Calculated properties

Formula  Space group  System  Theory  Result
trigonal Pt₂Ag intermetallic  P3̄m1  (101̄1) surface, slab thickness = 13.6 Å  MACE-MPA-0 (machine-learned potential)  surface energy per unit area 1.52 J/m^2
orthorhombic ScZr₄In intermetallic  Cmmm  (010) surface, slab thickness = 14.1 Å  LDA  N(E) within ~0.2 eV of E_F 1.518 states/eV per atom
Hf4TaC5  R-3m  neutral Ta-on-Hf antisite (site 1 of 2), 30-atom cell  r²SCAN  N(E) within ~0.4 eV of E_F 0.196 states/eV per atom
cesium calcium cadmium iodide (Cs₂CaCdI₆)  -  (101̄0) thin film, thickness ≈ 7 Å  HSE  ionization potential (IP) 6.08 eV